First-principles data

Task: estimate the DD-PBE0 on HSE06 geometries result for Ge on Y's site next to N on O's site in cubic Y2O3 in Ia-3 (charge +3, spin 1/2, on the Y site with 6 O at a mean 2.28 Å, about C1 symmetry, nucleus: Y with 6 O at 2.20 to 2.42 Å, 3.27 Å from the atom with the most spin) (remark: the isotropic part lacks core polarization).
Answer: ⁸⁹Y isotropic hyperfine coupling constant -5.72 MHz and A_dip(⁸⁹Y) (A∥ = A_iso + 2A_dip) -0.76 MHz